DFT results

Within HSE06+D3(BJ), C4H6N4O3Se2 (P-1) (-1.6% biaxial strain in the (100) plane) is found to have a computed minimum direct band gap of 4.258 eV.